Calculated properties

1. low-density amorphous InGaZnO4 (5.53 g/cm³), H atom (neighbours Zn at 1.66 Å (which has 4 O), In at 1.87 Å (4 O); nearest O at 2.50 and 2.51 Å) at interstitial H (charge -1; as H on metal; nearest metals Zn at 1.7 Å, In at 1.9 Å, Zn at 3.0 Å, Ga at 3.3 Å and Ga at 3.5 Å): HSE06 on r2SCAN geometries (remark: such values missed their lab check, which had only other elements; a learned potential made the glass; usually not the lowest form at this charge) ²H C_Q 0.066 MHz, quadrupole asymmetry parameter η 0.37
2. moly disilicide [I4/mmm], suspended (001)-oriented film, 0.78 nm in thickness,, conduction along [010] at 300 K, slab of 6 atomic layers cleaved to leave Si 1.29 Å above the underlying Mo plane on each face, ordered array of 9.7 N adatoms per nm² on the upper face: DFT (r2SCAN) (remark: not checked against measurements; for the clean film: very sensitive to the Fermi level) ballistic conductance normalized to the clean-film value in the same crystallographic direction 1.57
3. cobalt disilicide [Fm-3m], freestanding [100]-oriented nanowire, 1.2 nm in diameter,, 48 atoms per unit cell, composition Co16Si32, T = 300 K, transport along the wire axis: RPBE on rescaled r2SCAN geometries (remark: not checked against measurements; functionals differ widely on its moments; its moments gain little, and may vanish with more k-points) ballistic conductance at -0.2 eV relative to the Fermi level 5.57 G₀, ballistic conductance at -0.1 eV relative to the Fermi level 5.72 G₀, ballistic conductance at +0.1 eV relative to the Fermi level 5.35 G₀, ballistic conductance at +0.2 eV relative to the Fermi level 7.50 G₀
4. gas-phase dissociation As(OMe)⁻ → As + OCH3⁻: ωB97M-V//ωB97X-D3(BJ) (remark: not checked against measurements) dissociation energy (T = 0 K) 2.11 eV
5. neutral Fe atom interacting with a neutral Sb atom in vacuum, lowest-lying state found, classical elastic scattering, repulsive part of the interaction, vs. relative kinetic energy: scalar-relativistic CCSD(T) (remark: not checked against measurements; less sure, as one determinant describes the pair poorly) cross section for momentum transfer at an energy of 100 eV 4.48 Å², cross section for momentum transfer at an energy of 300 eV 2.80 Å²
6. C2H4 adsorbed on amorphous Al2O3 with 7.2 OH per nm², coverage 0.90 per nm², intact: r2SCAN+rVV10 (remark: one small patch, and a learned potential made the glass; the surface is metastable, as it has a lower form) d_min(C_ads···Al_surf), nonbonded 2.74 Å, maximum change in C–C bond length upon adsorption 0.006 Å, largest change in C–H bond distance upon adsorption 0.001 Å
7. gas-phase reaction SiH3(SiCl3) → SiH3 + SiCl3: a collision-limit estimate on PBE0-D3(BJ) (remark: not checked against measurements) upper limit of log10 k∞ (k∞ in s⁻¹) at 200 °C -16.0, upper limit of log10 k∞ (k∞ in s⁻¹) at 300 °C -10.0, upper limit of log10 k∞ (k∞ in s⁻¹) at 400 °C -5.8
8. wurtzite-type AlN doped with calcium on 4.17% of the cation sites and oxygen on 4.17% of the anion sites, σ = 0, single SQS configuration, Al46Ca2N46O2: DFT (PBEsol) piezoelectrically stiffened longitudinal sound velocity along the c axis 10.40 km/s